Calculated properties

Rh(CH2CHCH2)3(ads) on O-precovered Rh(111) with an O areal density of 5.1 × 10^14 cm⁻², 1.57 nm² cell
functional: r2SCAN+rVV10//rev-vdW-DF2
remark: the same calculation in rev-vdW-DF2 missed its lab check on clean surfaces; an adsorbed state may be short-lived; it may split as it lands; the slab's lower magnetic state isn't used; it binds differently on the clean surface
change in adsorption energy from the clean surface (positive if weaker): 0.57 eV

HCO adsorbed on Ru(0001) precovered with 5.9 Cl per nm², 1.02 nm² cell
functional: rev-vdW-DF2
remark: this method missed its lab check on clean surfaces; an adsorbed state may be short-lived
change in adsorption energy from the clean surface (positive if weaker): 0.21 eV

CH2 on (CH3)3CN-precovered Mo(110) (2.9 (CH3)3CN/nm²), 1.75 nm² cell
functional: optB88-vdW//rev-vdW-DF2
remark: the same calculation in rev-vdW-DF2 missed its lab check on clean surfaces; the clean surface's cell may differ in width
change in adsorption energy from the clean surface (positive if weaker): 0.10 eV

SiHCl2 adsorbed on Si-terminated MnP-type RhSi(011) (axes b < a < c) precovered with 4.4 PF3 per nm², 1.58 nm² cell
functional: rev-vdW-DF2
remark: this method missed its lab check on clean surfaces; an adsorbed state may be short-lived
change in adsorption energy from the clean surface (positive if weaker): 1.29 eV

Co(acac)2 adsorbed on Si-terminated CoSi2(111) precovered with 2.7 acac per nm², 1.49 nm² cell, acac: acetylacetonate
functional: optB88-vdW//rev-vdW-DF2
remark: the same calculation in rev-vdW-DF2 missed its lab check on clean surfaces; an adsorbed state may be short-lived; the search may have missed a lower arrangement of the layer; it binds differently on the clean surface
change in adsorption energy from the clean surface (positive if weaker): 0.75 eV